Simulation summary

Calculations on EuSi(PO4)2 [No. 12] with HSE yield a calculated Eg (direct) of 3.90 eV and a D_calc of 4.32 g/cm^3.